DFT results

Crystal, Space group, System, Theory, Remark, Result
tetragonal NiFe2W, "P4/mmm, No. 123", under 2.5 GPa pressure, PBEsol, -, net magnetic moment μ 0.37 Bohr magnetons per atom
tetragonal GaPtLaN, "P4/nmm, No. 129", -, PBEsol, -, lowest zone-centre optic mode frequency (negative when imaginary) 81.65 cm⁻¹; ρ_ph(300 K) in the ab plane 23.22 μΩ cm; phonon-limited resistivity along the c axis at 300 K 39.21 μΩ cm; e-ph coupling constant 0.539; electron MFP at 300 K 6.841 nm
cubic CoMn, "Pm-3m, No. 221", +1.2% isotropic strain within the (110) plane, MEAM (force field), -, lowest zone-centre optic mode frequency (negative when imaginary) 211.8 cm⁻¹
tetragonal NiCoLaP2, "I-4m2, No. 119", +2% isotropic strain within the (001) plane, HSE12, doubtful: it relaxed to a cell whose proportions differ from the given one's by over 8%, "D(E) averaged from about 0.2 eV below to about 0.2 eV above E_F 0.188 states/eV per atom; spin polarization around the Fermi energy -33.31 %; largest local magnetic moment (spin contribution) 1.827 Bohr magnetons; E_strained − E_unstrained -4.264 meV atom⁻¹; average in-plane normal stress (+ tensile, − compressive) -2.467 GPa"
tetragonal TlNiSc2, "P4/mmm, No. 123", -, HSE06, -, lowest zone-centre optic mode frequency (negative when imaginary) 77.26 cm⁻¹
tetragonal Cu2MgSiTe4, "I-42m, No. 121", -, HSE06, -, lowest zone-centre optic mode frequency (negative when imaginary) 50.79 cm⁻¹
SrTiCl6, R-3m, -, PBEsol, -, static dielectric constant ε_0 5.7
Al4S4BrClI2, P1, -, r2SCAN+D3(BJ), -, theoretical density 2.978 g/cm³; mean nearest-neighbour (NN) spacing 2.286 Å; cell parameter a 7.377 Å; b 7.499 Å; c 7.820 Å; mean distance d_avg of the 3 nearest atoms from the S site 2.307 Å
YZrPt4Al2, P-6m2, -, r2SCAN, -, theoretical density 11.75 g/cm³; mean nearest-neighbour (NN) spacing 2.661 Å; cell parameter a 4.287 Å; c 9.005 Å; mean distance d_avg of the 14 nearest atoms from the Zr site 3.058 Å
ZrVN2, P-6, -, WC, doubtful: it includes the strain energy of another functional's geometry, formation enthalpy -1.55 eV/atom
tetragonal RhMoZrHf, "P4mm, No. 99", -, PBEsol, without LO-TO splitting, maximum zone-center phonon frequency (no LO-TO splitting) 216 cm⁻¹
trigonal Au2ScYGe2, "P3m1, No. 156", -, HSE06, -, D(E) averaged from about 0.2 eV below to about 0.2 eV above E_F 0.212 states/eV per atom